Simulation summary

1. N-for-O substitution in amorphous In-Zn oxide with 1 In to every 1 Zn, on a threefold O site with Zn (1.86, 1.88 Å) and In (2.07 Å) neighbors in the defect-free host, Fermi energy at the conduction band edge, with respect to ½N$_2$ and ½O$_2$: r2SCAN (remark: a learned potential made the glass; not checked against measurements, and a related check on crystals missed; a single hole may be bound too weakly; one site in one model) formation energy (charge 0) 4.21 eV
2. unsupported 6-cation-layer HfO$_2$ (100) slab cleaved from the monoclinic P21/c phase, pristine surfaces, ε$_{biaxial}$ = -1.5%: r2SCAN+rVV10 (remark: not checked against measurements; the k-mesh can miss a band edge) ionisation energy (mean of both faces) 7.58 eV, electron affinity (mean of both faces) 3.24 eV, computed band gap (counting any surface states) 4.34 eV
3. AsH$_3$ adsorbed on a bare TiN(100) slab, undissociated, 0.86 molecules/nm²: r2SCAN+rVV10 (remark: the program warned about an electronic state) deformation energy of the surface 0.04 eV, deformation energy of the adsorbate 0.02 eV, interaction energy of the deformed adsorbate and surface -0.63 eV, nonlocal dispersion term of the adsorption energy -0.21 eV, zero-point energy change on adsorption 0.04 eV, highest harmonic wavenumber of the adsorbate 2198 cm-1
4. gas-phase dissociative ionization e⁻ + SnMe2(tBu) → SnMe(tBu)⁺ + CH3 + 2 e⁻: ωB97M-V//ωB97X-D3(BJ) (remark: not checked against measurements) thermochemical threshold energy at 0 K 8.90 eV
5. step in which adsorbed CH₃C(O)CHCCHC and adsorbed O react to give adsorbed CH₂C(O)CHCCHC and adsorbed OH on Ir(111): harmonic transition-state theory on optB88-vdW//rev-vdW-DF2 (remark: the same calculation in rev-vdW-DF2 missed its lab check on barriers; the barrier may be too low, as DFT didn't follow the whole path) log10 of the forward rate constant in s⁻¹ (200 °C, per site at unit coverages) 1.9, log10 of the forward rate constant in s⁻¹ (300 °C, per site at unit coverages) 3.7, log10 of the forward rate constant in s⁻¹ (400 °C, per site at unit coverages) 4.9, log10 of the backward rate constant in s⁻¹ (300 °C, per site at unit coverages) 5.9
6. nickel monoaluminide in Pm$\bar{3}$m, cobalt diffusion via vacancies, substituting for Al, as a complex with a vacant Al site: PBEsol on r2SCAN geometries (remark: not checked against measurements; an upper bound; activation energies built on it missed their lab check) migration barrier (in all three dimensions) 1.97 eV, top of the highest hop in which the guest moves (above the lowest guest-vacancy pair) 1.10 eV
7. rutile TiO2 with 1 Hf for Ti in 8 formula units, (110) film clamped to the lattice of MoO2, space group Cm, the ideal rutile cell's axes a ≤ b: PBEsol on r2SCAN+rVV10 geometries (remark: not checked against measurements; for one orientation of the dopants) mean Born effective charge of Ti along a 5.38 e, mean Born effective charge of Ti along b 5.38 e, mean Born effective charge of Ti along c 7.13 e, mean Born effective charge of Hf along a 5.54 e, mean Born effective charge of Hf along b 5.54 e, mean Born effective charge of Hf along c 7.12 e
8. aqueous cleavage of the Si-H bond of Si-H at a corner of a ten-atom cage cut from silicon and capped with H, as on a (111) face (a cluster model of silicon) by water, associative route in pure H₂O, 3 explicit waters in addition to the reactants: LC-ωPBE-D3(BJ)/SMD//B3LYP-D4 (remark: this method missed its lab check) Gibbs energy barrier at 25 °C (largest rise from the reactants or any minimum reached first) 152.5 kJ/mol, log10 of the Eyring rate per bond in s⁻¹ (25 °C, in pure water) -13.9
9. OH-terminated amorphous SiO$_2$ (4.1 OH nm⁻²), reaction OH* + phenol → OPh* + H2O, slab cell with a surface area of 1.45 nm²: ωB97M-V//r2SCAN+rVV10 (remark: not checked against measurements; one patch of a glass that a learned potential made; the slab has a lower form) reaction energy (from the separated reactants to the adsorbed products) -0.76 eV, reaction energy (from the separated reactants to the separated products) -0.20 eV, desorption energy of the gaseous product 0.56 eV
10. NH$_3$ + bare rutile SnO$_2$(110) system, undissociated, 0.78 molecules/nm²: r2SCAN+rVV10 deformation energy of the surface 0.24 eV, deformation energy of the adsorbate 0.03 eV, interaction energy of the deformed adsorbate and surface -2.25 eV, nonlocal dispersion term of the adsorption energy -0.17 eV, zero-point energy change on adsorption 0.13 eV, highest harmonic wavenumber of the adsorbate 3569 cm-1
11. Cl adatom on AlN(0001) with 3/4 of the top-layer Al atoms capped by OH and 1/4 by H$_2$O, surface coverage 1.00 /nm²: HSE06-D3//r2SCAN+rVV10 (remark: not checked against measurements; the slab has an unscreened polarization field; the surface is metastable, as it has a lower form; a bond of the surface opens) adsorption energy (negative if bound) -0.70 eV, adsorption energy (against half a free Cl2 molecule) 0.62 eV
12. gas-phase reaction IrF3 + H2 → IrHF2 + HF: PBE0-D3(BJ) (remark: not checked against measurements; oxidative addition wasn't searched) activation enthalpy at 298 K (one step, from separated reactants) 1.4 kJ/mol, activation entropy at 298 K and 1 bar (one step, from separated reactants) -120 J/(mol K)
13. a-Si$_3$N$_4$ with an areal density of 4.3 per nm² for NH$_2$ and 4.3 per nm² for NH, reaction N-H* + Ru(EtCp)2 → N-Ru(EtCp)* + EtCpH (Ru(EtCp)2 = bis(ethylcyclopentadienyl)ruthenium) at a full inhibitor layer of benzoic acid (bound by PhCOOH + NH2* → C7H5O2* + NH3; 4.3 per nm²), less one molecule per cell,, surface cell area 1.16 nm², p = 10 Pa: transition-state theory on r2SCAN+rVV10 (remark: not checked against measurements; from a constrained structure, not a true saddle; its edge-sharing tetrahedra may be unusually reactive; one patch of a glass that a learned potential made; the slab has a lower form; with estimated vibrations) Arrhenius activation energy of the reaction from the adsorbed state (250 °C) 5.36 eV, log10 of the prefactor of the reaction from the adsorbed state in s⁻¹ (250 °C) 12.9, log10 of the rate constant of the reaction from the adsorbed state in s⁻¹ (250 °C) -38.7, log10 of the reaction probability per collision (250 °C) -49.9
14. a 4-layer stack of InSe in AbbA BccB CaaC AbbA stacking, sites lettered from the bottom, anions in capitals: LDA (remark: not checked against measurements) computed band gap 0.67 eV
15. Ti interstitial in a-TiSi, inserted into the largest voids, then relaxed, average over sites: PBEsol on r2SCAN geometries (remark: not checked against measurements; a learned potential made the glass) solution energy (against bulk Ti) -0.21 eV
16. Si$_{0.5}$Ge$_{0.5}$(100)-(2×1):H (1 H per dimer atom), reaction Ge-H* + AsH3 → Ge-AsH2* + H2, surface cell area 1.22 nm², p = 10 Pa: transition-state theory on HSE06-D3(BJ)//r2SCAN+rVV10 (remark: r2SCAN+rVV10 missed its lab check on sticking probabilities; one random arrangement of the alloy; with estimated vibrations) log10 of the net rate per site in s⁻¹, ignoring competing reactions (150 °C) -17.8, log10 of the net rate per site in s⁻¹, ignoring competing reactions (250 °C) -14.1, log10 of the net rate per site in s⁻¹, ignoring competing reactions (350 °C) -11.5, log10 of the net rate per site in s⁻¹, ignoring competing reactions (450 °C) -9.6
17. gaseous ethylamine (EtNH2), N atom (bonded to 2 H and C), isolated molecule: PBEsol ΔSCF on r2SCAN+rVV10 geometries core-level N 1s binding energy (from the vacuum level, calibrated to one measured line) 404.91 eV, core-level N 1s binding-energy shift (relative to N bonded to 3 H in gaseous NH3) -0.61 eV
18. amorphous In-Ga-Zn-O (In:Ga:Zn = 4:1:1), O atom (bonded to 3 In and 1 Zn; 2.64 Å from the defect) at interstitial H (charge -1; as H on metal; nearest metals In at 1.9 Å, In at 2.2 Å, In at 2.5 Å, In at 2.6 Å and Zn at 3.2 Å): r2SCAN (remark: such values missed their lab check; a learned potential made the glass; usually not the lowest form at this charge; includes a lasting rearrangement of the glass) quadrupole coupling C_Q of ¹⁷O 3.24 MHz, field-gradient asymmetry η 0.15
19. fcc cesium, after r2SCAN structural relaxation: PBEsol + Boltzmann transport with a constant relaxation time (remark: the same calculation in r2SCAN missed its lab check on Hall coefficients for a constant mean free path) ordinary weak-field Hall coefficient at 295 K (negative if electron-like) -6.81 ×10⁻¹⁰ m³/C
20. SiCl$_2$I$_2$(ads) on IrSi(011) (b < a < c setting) with outermost Si layer: optB88-vdW//rev-vdW-DF2 (remark: the same calculation in rev-vdW-DF2 missed its lab check on binding energies) harmonic free energy of adsorption at 10 Pa (200 °C) 0.44 eV, harmonic free energy of adsorption at 10 Pa (300 °C) 0.69 eV, harmonic free energy of adsorption at 10 Pa (400 °C) 0.95 eV
21. BeO with the sodium chloride structure, stress-free, space group Fm-3m, pseudocubic axes a ≤ b ≤ c: PBEsol (remark: the same calculation in PBEsol on the r2SCAN+rVV10 structure missed its lab check; the rock-salt cell is probably only metastable) optical permittivity along a 3.71, optical permittivity along b 3.71, optical permittivity along c 3.71
22. one Ag atom on a free-standing h-BN sheet, one layer thick, with a 21.8° grain boundary built from 5-7 dislocation cores with B-B bonds: HSE06+rVV10 on r2SCAN+rVV10 geometries (remark: the same calculation in r2SCAN+rVV10 missed its lab check) binding energy (at its deepest site, against the free atom, positive if bound) 0.52 eV, energy relative to the free atom (at the transition state for passing through) 5.33 eV, energy relative to an adatom on the pristine sheet (at its deepest site) -0.34 eV, energy relative to an adatom on the pristine sheet (at the transition state for passing through) 5.51 eV
23. gas-phase reaction SiH2I2 → SiHI + HI: rev-vdW-DF2//PBE0-D3(BJ) (remark: not checked against measurements) reaction enthalpy at 298 K 235.1 kJ/mol
24. MgO in Fm-3m, Co on Mg's site: r2SCAN with HSE06 band edges (remark: this method missed its lab check) highest stable charge 2 e, lowest stable charge -1 e